At the r²SCAN level, ScNi2Zn10 (Cmcm) shows a field gradient Vzz (Sc) of 0.69 ×10²¹ V/m², a field gradient's asymmetry (Sc) of 0.23, a quadrupole coupling size (Sc) of 3.68 MHz and a highest NQR line (Sc) of 0.785 MHz. According to r2SCAN+rVV10, BeSnCl4 (#31) has a field gradient Vzz (Be) of 0.129 ×10²¹ V/m², a field gradient's asymmetry (Be) of 0.43, a quadrupole coupling size (Be) of 0.164 MHz, a highest NQR line (Be) of 0.085 MHz, a field gradient Vzz (Sn) of 8.52 ×10²¹ V/m² and a field gradient's asymmetry (Sn) of 0.37. According to r²SCAN, Ba2Pt4InSb3 (#115) has a field gradient Vzz (Ba) of -1.71 ×10²¹ V/m², a field gradient's asymmetry (Ba) of 0.94, a quadrupole coupling size (Ba) of 9.76 MHz, a highest NQR line (Ba) of 5.55 MHz, a field gradient Vzz (In) of -4.02 ×10²¹ V/m² and a field gradient's asymmetry (In) of 0.00. At the r²SCAN level, V2Co3B2 (Cmmm) shows a field gradient Vzz (V) of 0.76 ×10²¹ V/m², a field gradient's asymmetry (V) of 0.59, a quadrupole coupling size (V) of 0.949 MHz, a highest NQR line (V) of 0.196 MHz, a field gradient Vzz (B) of 0.04 ×10²¹ V/m² and a field gradient's asymmetry (B) of 0.34. At the r²SCAN level, Sr3LaPd8 (#160) shows a field gradient Vzz (La) of 0.32 ×10²¹ V/m², a field gradient's asymmetry (La) of 0.00, a quadrupole coupling size (La) of 1.60 MHz and a highest NQR line (La) of 0.343 MHz. According to r²SCAN, Sc2W3Ge4 (#14) has a field gradient Vzz (Sc) of -0.79 ×10²¹ V/m², a field gradient's asymmetry (Sc) of 0.55, a quadrupole coupling size (Sc) of 4.19 MHz and a highest NQR line (Sc) of 0.869 MHz. At the r²SCAN level, BaPbCd2F8 (#119) shows a field gradient Vzz (F) of -3.70 ×10²¹ V/m² and a field gradient's asymmetry (F) of 0.71. According to r²SCAN, Y2RuGa6 (#164) has a field gradient Vzz (Ga) of -6.05 ×10²¹ V/m², a field gradient's asymmetry (Ga) of 0.38, a quadrupole coupling size (Ga) of 25.0 MHz and a highest NQR line (Ga) of 12.8 MHz. At the r²SCAN level, SmPd2Ga2 (#139) shows a field gradient Vzz (Pd) of -1.07 ×10²¹ V/m², a field gradient's asymmetry (Pd) of 0.00, a quadrupole coupling size (Pd) of 17.1 MHz, a highest NQR line (Pd) of 5.13 MHz, a field gradient Vzz (Ga) of 0.79 ×10²¹ V/m² and a field gradient's asymmetry (Ga) of 0.00. According to r²SCAN, SnAs3 (#166) has a field gradient Vzz (Sn) of 1.20 ×10²¹ V/m², a field gradient's asymmetry (Sn) of 0.00, a field gradient Vzz (As) of -8.00 ×10²¹ V/m², a field gradient's asymmetry (As) of 0.95, a quadrupole coupling size (As) of 60.1 MHz and a highest NQR line (As) of 34.3 MHz. According to r²SCAN, Rh6CuGa5 (Cmmm) has a field gradient Vzz (Cu) of -0.20 ×10²¹ V/m², a field gradient's asymmetry (Cu) of 0.81, a quadrupole coupling size (Cu) of 1.08 MHz and a highest NQR line (Cu) of 0.599 MHz. According to r²SCAN, YSc2RhAl3Si2 (#38) has a field gradient Vzz (Y) of 2.93 ×10²¹ V/m², a field gradient's asymmetry (Y) of 0.37, a field gradient Vzz (Sc) of 1.36 ×10²¹ V/m², a field gradient's asymmetry (Sc) of 0.74, a quadrupole coupling size (Sc) of 7.21 MHz and a highest NQR line (Sc) of 1.46 MHz. At the r²SCAN level, Ca2VIr3 (#194) shows a field gradient Vzz (Ca) of 2.03 ×10²¹ V/m², a field gradient's asymmetry (Ca) of 0.00, a quadrupole coupling size (Ca) of 2.00 MHz, a highest NQR line (Ca) of 0.429 MHz, a field gradient Vzz (V) of -6.22 ×10²¹ V/m² and a field gradient's asymmetry (V) of 0.00. According to r2SCAN+rVV10, TlAgSbBr5 (#15) has a field gradient Vzz (Tl) of 9.65 ×10²¹ V/m², a field gradient's asymmetry (Tl) of 1, a field gradient Vzz (Ag) of -4.81 ×10²¹ V/m², a field gradient's asymmetry (Ag) of 0.53, a field gradient Vzz (Sb) of 5.82 ×10²¹ V/m² and a field gradient's asymmetry (Sb) of 0.93. According to r2SCAN+rVV10, FrZnCmS3 (#63) has a field gradient Vzz (Fr) of 15.4 ×10²¹ V/m², a field gradient's asymmetry (Fr) of 0.61, a field gradient Vzz (Zn) of -5.11 ×10²¹ V/m², a field gradient's asymmetry (Zn) of 0.02, a quadrupole coupling size (Zn) of 15.1 MHz and a highest NQR line (Zn) of 4.52 MHz. At the r²SCAN level, ZrNb2Ge (Cmcm) shows a field gradient Vzz (Zr) of -4.56 ×10²¹ V/m², a field gradient's asymmetry (Zr) of 0.92, a quadrupole coupling size (Zr) of 19.4 MHz, a highest NQR line (Zr) of 5.20 MHz, a field gradient Vzz (Ge) of -2.45 ×10²¹ V/m² and a field gradient's asymmetry (Ge) of 0.86. At the r²SCAN level, In9Sn2Bi (#123) shows a field gradient Vzz (Bi) of 9.20 ×10²¹ V/m², a field gradient's asymmetry (Bi) of 0.00, a quadrupole coupling size (Bi) of 93.8 MHz and a highest NQR line (Bi) of 15.6 MHz. At the r²SCAN level, GdThPd2 (Amm2) shows a field gradient Vzz (Gd) of -3.85 ×10²¹ V/m², a field gradient's asymmetry (Gd) of 0.07, a quadrupole coupling size (Gd) of 118 MHz, a highest NQR line (Gd) of 59.2 MHz, a field gradient Vzz (Th) of -9.36 ×10²¹ V/m² and a field gradient's asymmetry (Th) of 0.66. According to r2SCAN+rVV10, K2TiPo3 (C2/c) has a field gradient Vzz (K) of 1.44 ×10²¹ V/m², a field gradient's asymmetry (K) of 0.22, a quadrupole coupling size (K) of 2.10 MHz, a highest NQR line (K) of 1.06 MHz, a field gradient Vzz (Ti) of 1.06 ×10²¹ V/m² and a field gradient's asymmetry (Ti) of 0.09. At the r²SCAN level, FeCo2CuN (#123) shows a field gradient Vzz (Fe) of -9.05 ×10²¹ V/m², a field gradient's asymmetry (Fe) of 0.00, a field gradient Vzz (Co) of -6.42 ×10²¹ V/m², a field gradient's asymmetry (Co) of 0.61, a quadrupole coupling size (Co) of 65.2 MHz and a highest NQR line (Co) of 13.4 MHz. According to r2SCAN+rVV10, RbNaLa2Br8 (#10) has a field gradient Vzz (Rb) of 2.33 ×10²¹ V/m², a field gradient's asymmetry (Rb) of 0.93, a quadrupole coupling size (Rb) of 7.52 MHz, a highest NQR line (Rb) of 4.27 MHz, a field gradient Vzz (Na) of 0.81 ×10²¹ V/m² and a field gradient's asymmetry (Na) of 0.33. At the r²SCAN level, Mn3FeN (#65) shows a field gradient Vzz (Fe) of -3.00 ×10²¹ V/m², a field gradient's asymmetry (Fe) of 0.36, a field gradient Vzz (N) of -0.55 ×10²¹ V/m², a field gradient's asymmetry (N) of 0.05, a quadrupole coupling size (N) of 0.270 MHz and a highest NQR line (N) of 0.206 MHz. At the r²SCAN level, AcMg2VN4 (#31) shows a field gradient Vzz (V) of -2.75 ×10²¹ V/m², a field gradient's asymmetry (V) of 0.52, a quadrupole coupling size (V) of 3.45 MHz and a highest NQR line (V) of 0.719 MHz. At the r2SCAN+rVV10 level, Ba5SrSb4 (#12) shows a field gradient Vzz (Sr) of 7.11 ×10²¹ V/m², a field gradient's asymmetry (Sr) of 0.55, a quadrupole coupling size (Sr) of 52.4 MHz and a highest NQR line (Sr) of 8.52 MHz.